DFT results

reaction Mo((CH3)3CN)2(N(CH3)2)2(g) + 7/2 CH3OH(g) → Mo(s) + 4 HN(CH3)2(g) + 7/2 CO(g) + 4 CH4(g)
functional: ωB97M(2) with measured sublimation enthalpies
remark: the same calculation in ωB97M-V missed its lab check
reaction enthalpy at 298 K: 0.52 eV

reaction Ru(C6H6)(chd)(g) + 5/2 (CH3)3CNH2(g) → Ru(s) + 39/4 C2H4(g) + 5/2 HCN(g), chd: 1,3-cyclohexadiene
functional: CCSD(T) with measured sublimation enthalpies
reaction enthalpy at 298 K: 9.19 eV